DFT results

formula	system	method	remark	result
gaseous MoO2(OEt)⁺	cation of: ethoxodioxomolybdenum	ωB97M-V//ωB97X-D3(BJ)	-	lowest-energy spin multiplicity 1
SiF4 adsorbed on Ni-terminated δ-Ni2Si(100) (axes b < a < c)	-	optB88-vdW//rev-vdW-DF2	the same calculation in rev-vdW-DF2 missed its lab check on binding energies	adsorption free energy in the harmonic approximation at 200 °C and 10 Pa 0.74 eV; adsorption free energy in the harmonic approximation at 300 °C and 10 Pa 0.95 eV; adsorption free energy in the harmonic approximation at 400 °C and 10 Pa 1.15 eV
amorphous Si3N4 with 4.3 NH2 and 4.3 NH per nm²	reaction FC6H4NH2 → C6H5FN* + H* (by N-H scission, opening one of the surface's Si-N bonds), 1.16 nm² cell, gas at 10 Pa	transition-state theory on rev-vdW-DF2//r²SCAN+rVV10	this method missed its lab check on sticking probabilities; a lower path may exist; its edge-sharing tetrahedra may be unusually reactive; one patch of a glass that a learned potential made; the adsorbed and transition states count from slightly different forms of the surface; the slab has a lower form	Arrhenius activation energy of the reaction from the adsorbed state at 250 °C 1.42 eV; log10 k$_{fwd}$ (k$_{fwd}$ in s⁻¹, adsorbed reactant) at 250 °C -1.6; log10 of the site-normalized forward reaction rate in s⁻¹ at 250 °C, treating the reaction as irreversible -7.8
bare Ru(0001)	tricarbonyl(trimethylenemethane)ruthenium adsorbed on a full inhibitor layer of trimethylamine (bound by NMe3 → C3H8N* + ½ H2; 3.2 per nm²), 1.57 nm² cell	r²SCAN+rVV10	it binds more strongly between the inhibitors	minimum molecule–inhibitor H–H distance 2.24 angstrom; elevation of the precursor's Ru above the highest non-hydrogen atom of the undisturbed layer 2.9 angstrom; net molecular charge in the adsorbed state (Bader partitioning) -0.04 e
*CH$_{2}$N → *HCN + *H on CoSi$_{2}$(111) (Si-terminated)	-	rev-vdW-DF2	this method missed its lab check	activation energy from the adsorbed reactant 1.20 eV
amorphous SiO2 with 4.1 OH per nm²	reaction OH* + OctSH → C8H17S* + H2O (OctSH = 1-octanethiol), 2.90 nm² cell, gas at 10 Pa	transition-state theory on ωB97M-V//r²SCAN+rVV10	r2SCAN+rVV10 missed its lab check on sticking probabilities; one patch of a glass that a learned potential made; the slab has a lower form	log10 of the net turnover frequency in s⁻¹ at 150 °C, neglecting competing reactions -13.9; log10 of the net turnover frequency in s⁻¹ at 250 °C, neglecting competing reactions -11.9; log10 of the net turnover frequency in s⁻¹ at 350 °C, neglecting competing reactions -10.5; log10 of the net turnover frequency in s⁻¹ at 450 °C, neglecting competing reactions -9.5
the gas-phase ion-pair formation e⁻ + WH4 → WH3⁺ (rearranged) + H⁻ + e⁻	-	r²SCAN-D4//ωB97X-D3(BJ)	not checked against measurements; a ground state's spin is unsure	minimum energy thermochemically required for the reaction at 0 K 10.95 eV
alpha-aluminum oxide	C–O defect pair ($\mathrm{C_{Al}}$–$\mathrm{O_{i}}$), charge +2, spin 1/2, about C1 symmetry, nucleus: Al with 6 O at 1.82 to 2.00 Å, 1.92 Å from the atom with the most spin	HSE06 hybrid DFT	-	Voronoi spin population of the atom -0.006 electrons; net s-electron spin within the atom's projector augmented-wave sphere -0.002 electrons; spin-up minus spin-down p occupation in the atom's PAW sphere -0.004 electrons; d-orbital spin population in the atom's PAW sphere -0.001 electrons